First-principles data

* Cr2CdC (space group Cm, monoclinic), up-up-down spin configuration: HISS (remark: doubtful) magnetization M 0.33 μ_B/atom
* Fe7Ni3 (space group C2/m, monoclinic), uniaxial strain ∥ [001]: -1%: HISS (remark: doubtful: the cells may be in different spin or electronic states, so their differences needn't come from the stated change) magnetization M 2.26 μ_B/atom; vs experiment: unstrained Fe0.7Ni0.3 (alloy): saturation moment per atom 2.272 μB (2 K, mean moment, mainly bcc with minor fcc before annealing)
* Ca2CoRh3 (space group R-3m, rhombohedral): AM05 magnetization M 0.27 μ_B/atom
* Ag2Cu2O3 (space group I41/amd, tetragonal), under an applied pressure of 9 GPa: HSE (remark: doubtful) magnetization M 0.28 μ_B/atom
* Li2MnCl4 (space group I-4, tetragonal): TASK magnetization M 0.71 μ_B/atom
* Ti5Cu6Al (space group Immm, orthorhombic), ε_biax = -0.8% in the (010) plane: r²SCAN magnetization M 0.38 μ_B/atom
* VPtTe4 (space group P2/m): rev-vdW-DF2 magnetization M 0.26 μ_B/atom
* TaW6Co (space group P4/mmm, tetragonal), at the lattice parameters of TaW6Mo: BLYP magnetization M 0.21 μ_B/atom
* TbCuAs2 (space group P4/nmm), +1.5% biaxial strain in the (001) plane, other dimensions held: GGA-PBEsol magnetization M 1.51 μ_B/atom
* Fe5Co2Ni (space group Cmm2, orthorhombic), uniaxial strain ∥ [100]: -2%: GGA-PBEsol magnetization M 2.00 μ_B/atom
* TiFe3Cd2 (space group P4/mmm, tetragonal), at the lattice parameters of TiFe3Al2: r2SCAN-L magnetization M 0.69 μ_B/atom
* beta-NiMn: GGA-PBEsol magnetization M 2.14 μ_B/atom